First-principles data

| formula | symmetry | case | functional | remark | formation energy [eV per atom] |
|---|---|---|---|---|---|
| Pd2TeSe6 | P-31m | - | PBEsol | - | -0.2 |
| TiNb3Si2 | Fmm2 | - | LDA | doubtful: it includes the strain energy of another functional's geometry | -0.6 |
| Cr2 Mn3 V1 | P4/mmm | - | PBEsol | - | -0.1 |
| As3 Bi1 La4 O4 Ti2 Zn2 | Fmm2 | - | PBEsol | - | -1.9 |
| Co3 Cu7 Pt2 | P2/m | - | r2SCAN+rVV10 | doubtful: it includes the strain energy of another functional's geometry | 0.0 |
| C4 Ta3 Ti1 | R-3m | - | r²SCAN | - | -0.8 |
| Rb2CaSn | Cmcm | - | LAK | doubtful: it includes the strain energy of another functional's geometry | -0.1 |
| Co2 Lu4 Sn5 | C2/m | - | BLYP | doubtful: it includes the strain energy of another functional's geometry | -0.3 |
| Cu3 Ni1 V4 | Fmm2 | - | PBEsol | - | 0.0 |
| Se6 Sn2 Te1 | C2/m | isolated sheet, layer number N = 1 | PET-OMat-S+D3(BJ) (machine-learned potential) | - | -0.2 |
| Mg1 Sb1 Se3 | R-3 | - | PET-OMAD-S+D3(BJ) (machine-learned potential) | - | -0.4 |
| LaPdSiGe | Amm2 | - | PET-OMat-S (machine-learned potential) | - | -0.9 |